Computed values

Within r2SCAN+rVV10, a surface Hf atom (bonded to 4 F and O, and to 2 N of the adsorbate; 0.1 Å below the adsorbate-free surface's top heavy atom) beside intact adsorbed SiMe2(NMe2)2 on HfO$_2$($\bar{1}$11) (monoclinic, fluorinated, F coverage 18.3 nm⁻²) (coverage 0.76 per nm²) (remark: the surface is metastable, as it has a lower form; a bond of the surface opens) is found to have a shortest Hf-F bond distance of 1.91 Å, a Hf-F bond length (max) of 2.14 Å, a bond length d(Hf-O) of 2.07 Å, a length of the shortest hafnium–nitrogen bond to the adsorbate of 2.34 Å and a longest Hf–N bond length to the adsorbate of 2.46 Å.
Within RPBE//rev-vdW-DF2, SiH$_4$* + Cl* -> SiH$_3$* + HCl* on Cu (111) is found to have an E$_{TS}$ − E$_{IS}$, with the reactants adsorbed separately as the initial state of 0.84 eV.
Within DFT-LDA, barium-doped ZrO$_2$ in the polar Pca2_1 phase, Ba on 3.12% of cation sites with compensating V_O on 1.56% of O sites ((001) film at +1% biaxial strain, one quasi-random Zr31BaO63 cell, uniform polarization reversal with the polar and spacer layers swapping roles) (remark: not checked against measurements) is found to have a ΔE$_{sw}$ (switching barrier) of 41.6 meV per formula unit, an energy difference between the reversed and initial states at fixed dopant positions of 25.7 meV per formula unit and a c-axis spontaneous polarization, half the polarization change on switching of 48.6 μC/cm².
Within PBE0-D3(BJ)//ωB97X-D3(BJ), OH⁻ formation from gaseous SiH(OH)$_3$ by electron-induced ion-pair dissociation, leaving SiH(OH)$_2$⁺ (remark: not checked against measurements) is found to have a thermochemical reaction threshold ΔE(0 K) of 10.91 eV.
the reaction Ir(CH2CHCHCH2)(Cp)* → Ir(cyclo[CCHCHCHCH])(CH2CHCHCH2)* + H* on Ir(111) was studied in r2SCAN+rVV10//rev-vdW-DF2 (remark: this method puts whole depositions too far uphill), where its reaction energy with each species adsorbed separately equals -3.57 eV.
Within RPBE//rev-vdW-DF2, Ta(C$_2$H$_5$)F$_4$* → TaF$_4$* + C$_2$H$_5$* on Al-terminated Al$_3$Ta(110) (remark: the saddle has no imaginary mode on a rigid slab; the saddle is mainly another motion than the bond's breaking) is found to have an activation barrier relative to the adsorbed reactant of 0.29 eV.
An In atom (bonded to 7 O; 2.79 Å from the defect) at interstitial H (charge +1; as a hydroxyl; nearest metals In at 2.5 Å, In at 2.5 Å, In at 2.7 Å, In at 2.8 Å and In at 2.9 Å) in amorphous In2O3 was studied in r²SCAN (remark: not checked against measurements; a learned potential made the glass; without the cell's charged background, about 0.2 eV higher per unit of positive charge; with the core hole its sign may differ), where its initial-state ΔBE(In 1s) vs. the In mean in the defect-free film equals 0.34 eV and its initial-state indium 1s core-electron binding energy minus that of the same atom without the defect equals 0.15 eV.
Mn on Si's site in diamond cubic Si (Fd-3m) (charge -2, spin 5/2, about Td symmetry, nucleus: Si with 4 Si at 2.33 to 2.36 Å, 3.87 Å from the atom with the most spin, mean of 12 alike) was studied in r2SCAN on HSE06 geometries (remark: rough, as it's sensitive to the k-mesh; the isotropic part lacks core polarization), where its Si-29 contact hyperfine constant equals -5.38 MHz and its A$_{dip}$(²⁹Si) (A∥ = A$_{iso}$ + 2A_dip) equals -0.42 MHz.
A self-supporting film (orientation (001), thickness 0.59 nm) of tetragonal NbAs (I4$_1$md, No. 109) (4 atomic layers, unlike faces with the top one Nb-terminated) was studied in PBEsol on rescaled r2SCAN geometries (remark: not checked against measurements), where its excess energy with respect to bulk at 0 K equals 0.817 eV/atom and its excess energy per unit nominal surface area at 0 K equals 2.21 J m⁻².
Within PW6B95-D3(BJ)//ωB97X-D3(BJ), the gas-phase ligand exchange Mo(CH2CHCH2)Cp(CO)2 + AlCl3 → MoCpCl(CO)2 + Al(CH2CHCH2)Cl2 (remark: not checked against measurements) is found to have a heat of reaction ΔH at 298 K of 152.1 kJ/mol.
The point defect Si$_\text{C}$ in 4H-SiC (4H polytype, charge +1, spin 1/2, on the quasi-cubic site of C, about C1 symmetry) was studied in DD-PBE0 on HSE06 geometries, where its combined contribution of all carbon atoms to the net spin magnetisation equals 0.53 electrons and its combined contribution of all silicon atoms to the net spin magnetisation equals 0.47 electrons.
The reaction Si-CH3 + H2O → Si-OH + CH4 of one molecule with one Si-CH3 bond in OSG (SiCOH) with two methyl groups per three Si atoms (modeled as Si$_{27}$C$_{18}$O$_{45}$H$_{54}$) (at one 1.84 Å bond picked as typical, with the attacked Si bonded to 3 O and 1 C, and the leaving C to 3 H and 1 Si at angles of 109°, 110° and 113° to the bond) was studied in transition-state theory on r2SCAN+rVV10 (remark: not checked against measurements; the glass is a bond-switching model; no tunnelling or back reaction), where its log10 of the pre-exponential factor in s⁻¹ at 25 °C, including the zero-point contribution equals 13.3, its log10 of the reaction rate constant k in s⁻¹ at 400 °C, starting from the molecular precursor state beside the bond equals -3.8, its base-10 logarithm of the per-bond reaction rate in s⁻¹ under equilibrium with the gas phase (p = 1 bar, T = 400 °C) equals -7.9, its log10 of the pre-exponential factor in s⁻¹ at 400 °C, including the zero-point contribution equals 12.1, its log10 of the reaction rate constant k in s⁻¹ at 900 °C, starting from the molecular precursor state beside the bond equals 2.6 and its base-10 logarithm of the per-bond reaction rate in s⁻¹ under equilibrium with the gas phase (p = 1 bar, T = 900 °C) equals -2.4.
Within transition-state theory on rev-vdW-DF2//r2SCAN+rVV10, the reaction Ru(tmm)(CO)3 → Ru(tmm)(CO)2* + CO* (Ru(tmm)(CO)3 = tricarbonyl(trimethylenemethane)ruthenium) at a full inhibitor layer of (dimethylamino)trimethylsilane (bound by SiMe3(NMe2) → SiC5H14N* + ½ H2; 1.9 per nm²) on bare Ru(0001) (1.57 nm² cell, gas at 10 Pa) (remark: not checked against measurements; from a constrained structure, not a true saddle; the inhibitors move aside, over an unknown barrier; the top may be a constrained point on the way into the layer; with estimated vibrations) is found to have an Arrhenius activation energy of the surface reaction starting from the adsorbed state at 250 °C of 0.97 eV, a log10 of the first-order rate constant for reaction of the adsorbed species, in s⁻¹, at 250 °C of 2.7, a log10 of the rate constant of the reverse reaction in s⁻¹ at 250 °C of -20.3 and a log10 γ (γ = reaction probability per collision) at 250 °C of -16.4.
hexagonal CaCdPb (P$\bar{6}$2m, No. 189) (r2SCAN structure) was studied in r2SCAN with spin–orbit coupling, where its product of bulk resistivity and electron mean free path for current along a, with constant mean free path equals 51.3 ×10⁻¹⁶ Ω m², its ρ₀λ product along c (constant mean free path approximation) equals 68.7 ×10⁻¹⁶ Ω m² and its ρ×λ figure of merit (constant mean free path, from the isotropic average of the conductivity tensor) equals 56.0 ×10⁻¹⁶ Ω m².
The reaction [C2H3O2]* + Mo(NMe2)4 → NMe2* + [C2H3O2]Mo(NMe2)3* (Mo(NMe2)4 = tetrakis(dimethylamido)molybdenum) at a full inhibitor layer of acetic acid (bound by AcOH → C2H3O2* + ½ H2; 5.6 per nm²) on clean TiN (100) facet (1.78 nm² cell, gas at 10 Pa) was studied in transition-state theory on r2SCAN+rVV10 (remark: not checked against measurements; from a constrained structure, not a true saddle; its electronic state is in doubt; the final products' energy is unknown; with estimated vibrations), where its log10(net TOF / s⁻¹) at 150 °C, without competing reactions equals -41.8, its log10(net TOF / s⁻¹) at 250 °C, without competing reactions equals -35.1 and its log10(net TOF / s⁻¹) at 350 °C, without competing reactions equals -30.5.
Within transition-state theory on r2SCAN+rVV10, the reaction N-H* + Ru(PhEt)(Et-chd) → N-Ru(Et-chd)(PhEt·H)* (Ru(PhEt)(Et-chd) = (1-ethyl-1,4-cyclohexadiene)(ethylbenzene)ruthenium) at a full inhibitor layer of acetic acid (bound by AcOH + NH2* → C2H3O2* + NH3; 4.3 per nm²) on amorphous Si$_3$N$_4$ with 4.3×10¹⁴ cm⁻² NH$_2$ and 4.3×10¹⁴ cm⁻² NH (1.16 nm² cell, gas at 10 Pa) (remark: not checked against measurements; crowded by its periodic images; its edge-sharing tetrahedra may be unusually reactive; one patch of a glass that a learned potential made; the slab has a lower form; with estimated vibrations) is found to have a log10 of the first-order pre-exponential factor for reaction of the adsorbed species in s⁻¹ at 250 °C of 12.6 and a log10 of the first-order rate constant for reaction of the adsorbed species, in s⁻¹, at 250 °C of -17.7.
the gas-phase reaction Si(nPr)F3 → SiF3 + nPr was studied in a collision-limit estimate on r2SCAN-D4//PBE0-D3(BJ) (remark: not checked against measurements), where its maximum possible log10 k∞ at 200 °C, k∞ in s⁻¹ equals -21.8, its maximum possible log10 k∞ at 300 °C, k∞ in s⁻¹ equals -14.5 and its maximum possible log10 k∞ at 400 °C, k∞ in s⁻¹ equals -9.4.
Within B2GP-PLYP-D3(BJ)//ωB97X-D3(BJ), gas-phase dissociative attachment (e + Ru(CO)$_3$(NH$_3$) → CO + Ru(CO)$_2$(NH$_3$)⁻) (remark: not checked against measurements) is found to have a thermochemical reaction threshold ΔE(0 K) of 1.09 eV.
Within r²SCAN, a Si dangling bond bonded to two O atoms and one Si atom near the interface between SiO$_2$ and Si(001) in model 2 (0.9 Å into the amorphous SiO2 from interface 1, total charge +1, reaction: Si-H + H on an anion → bare Si + H2) (remark: one path at one site in one model; the bonds that change differ from those named; the reactants have a lower arrangement; the same calculation in HSE06 missed its lab check) is found to have an IS energy vs. isolated DB⁰ + H$_2$(g) + h⁺ at the Si VBM of -0.19 eV.
Within harmonic transition-state theory on RPBE//rev-vdW-DF2, splitting of MoO(CH$_3$)* into co-products MoO* and CH$_3$* on the (110) face of molybdenum is found to have a log₁₀ of the forward rate constant k$_f$ (s⁻¹) at 200 °C of 7.8, a log₁₀ of the forward rate constant k$_f$ (s⁻¹) at 300 °C of 8.6, a log₁₀ of the forward rate constant k$_f$ (s⁻¹) at 400 °C of 9.2 and a log₁₀(k_−1/s⁻¹), reverse step, per site with θ = 1 for each reacting adsorbate, T = 300 °C of 10.0.
Within RPBE//rev-vdW-DF2, bond scission in CNH$_2$* to give NH$_2$* and C* on the RhSi(011) slab terminated by Si atoms (structure type MnP, bulk cell with b < a < c) (remark: not checked against measurements) is found to have a reaction energy with each species adsorbed separately of -0.03 eV.
Within RPBE on rescaled r2SCAN geometries, a free-standing 0.46 nm diameter [100] nanowire of Mo2N (I41/amd) (6 atoms per repeat, as Mo4N2) (remark: not checked against measurements; run without spin, though it may be magnetic) is found to have an excess energy with respect to bulk at 0 K of 1.263 eV/atom and an excess energy per unit nominal surface area at 0 K of 1.93 J m⁻².
the cleavage of the Si-H bond in SiF$_3$-H by aqueous F⁻ (3 further explicit waters, etchant at 1 mol/L, associative path) was studied in LC-ωPBE-D3(BJ)/SMD//B3LYP-D4 (remark: this method missed its lab check), where its reactant-complex free energy at 25 °C, referenced to the free reactants equals 31.7 kJ/mol, its relative Gibbs energy of intermediate 1 (adduct, 25 °C, separated reactants = 0) equals -27.9 kJ/mol, its ΔG(separated reactants → transition state 2) for forming the Si–O bond at 25 °C equals -8.5 kJ/mol, its Gibbs energy ΔG of the 2nd intermediate (addition complex) relative to the infinitely separated reactants at 25 °C equals -14.7 kJ/mol, its Gibbs energy of the third transition state relative to the separated reactants (Si-H breaks and 3 H transfers, 25 °C) equals 43.3 kJ/mol and its product-complex free energy at 25 °C, referenced to the free reactants equals -111.5 kJ/mol.
the gas-phase reaction SeH(iPr) → SeH2 + propene was studied in ωB97M(2)//PBE0-D3(BJ) (remark: not checked against measurements), where its enthalpy of activation at 298 K (one step) equals 252.0 kJ/mol.